formula  symmetry  system  method  remark  result
MnCo2AlGe2  P-3m1  -  r²SCAN  -  shear modulus μ 45 GPa; Young's modulus E 117 GPa
LiNi2O(PO4)  Cc  -  r²SCAN+U  -  shear modulus μ 66 GPa; Young's modulus E 171 GPa
AgZnGaSe3  Cm  (100) surface  r²SCAN+rVV10  may be polar  E_surf 0.62 J m-2
Ni2VGe  P6_3/mmc  (10-10) slab  r²SCAN  -  E_surf 2.06 J m-2
Ta2Ni8Cu2Zn5Al3  R-3m  -  r²SCAN  -  net magnetization 0.00 Bohr magnetons per atom
AgTiVO5  P212121  -  r²SCAN  -  mass density 4.53 g cm⁻³; energy above the convex hull of competing phases 56 meV per atom; cohesive energy 5.65 eV atom⁻¹
Ge3As6S  Cm  -  r²SCAN+rVV10  -  net magnetization 0.00 Bohr magnetons per atom
Na3VO4·3H2O  R3  (10-11) slab  r²SCAN  -  E_surf 0.55 J m-2
magnesium fluosilicate  R-3  -  derived from diffusion Monte Carlo on cohesion (with LDA's fixed nodes) and from the RPA on formation and cohesion (on r²SCAN's orbitals)  -  RPA underestimate of E_coh 0.23 eV atom⁻¹
Zr7Ir2B10  Cmmm  -  r²SCAN  -  net magnetization 0.00 Bohr magnetons per atom
YMoAlC  Pbcm  -  r²SCAN  -  heat of formation -0.47 eV atom⁻¹
LaCu2O4  C2/c  -  DFT (HSE06)  -  bandgap of the HSE06 calculation used as input to G0W0 1.50 eV
Ni3ZnAs2  P6/mmm  -  r²SCAN  -  mass density 7.67 g cm⁻³; energy above the convex hull of competing phases 117 meV per atom; cohesive energy 3.70 eV atom⁻¹; electronic DOS g(EF) 0.54 per eV per atom
LuMoO4  C2/c  -  r²SCAN+U  -  shear modulus μ 80 GPa; Young's modulus E 208 GPa
magnesium thioindate  Fd-3m  -  r²SCAN  -  shear modulus μ 28 GPa; Young's modulus E 73 GPa
Y3NiO6  P2_1/c  -  r²SCAN+U  -  calculated band gap Eg 1.06 eV
InZr2TiN5  Pmn21  -  r²SCAN  -  mass density 6.02 g cm⁻³; energy above the convex hull of competing phases 107 meV per atom; cohesive energy 6.01 eV atom⁻¹
GaSi2Sb  P6_3mc  -  r²SCAN+rVV10  -  mass density 4.30 g cm⁻³; cohesive energy 3.83 eV atom⁻¹
CuTiO2  C2/m  -  r²SCAN+U  -  mass density 5.09 g cm⁻³; energy above the convex hull of competing phases 93 meV per atom; electronic DOS g(EF) 0.10 per eV per atom
ordered MgHf0.5Zr0.5O3  R3  -  HSE  -  calculated minimum direct band gap 6.46 eV
AlCrGeSe5  P-1  -  r²SCAN+rVV10  the magnetic order is undecided  maximum atomic magnetic moment μ_max 2.96 μ_B; saturation magnetic polarisation Js 0.00 T; E(lowest non-FM order) − E(FM) 0.0 meV per magnetic atom
CuMgSnVO6  P-1  -  r²SCAN+U  -  cell volume per atom 11.6 Å3/atom
Cu3IrO5  P2_1/c  -  r²SCAN  -  mass density 8.25 g cm⁻³; energy above the convex hull of competing phases 117 meV per atom; cohesive energy 4.38 eV atom⁻¹
CuCoGeO4  Imma  transition: Néel  HSE06 fit to orders  -  θCW (HSE06, fit to magnetic configurations) 1 K